DFT results

cubic indium monophosphide (F-43m), Cd-vacancy pair (Cd_In–V_P), charge +2, atom: Cd with 3 P at 2.48 Å, part of the defect
functional: HSE06 ΔSCF on r2SCAN geometries
remark: such values missed their lab check, which had only other elements; one k-point can split like atoms by about 0.3 eV
core-level Cd 3d binding-energy shift (relative to Cd on In's site at charge -1): 1.33 eV